Task: estimate the r²SCAN result for Sr2Cu6ZnAl (C2/m).
Answer: formation energy -0.10 eV/atom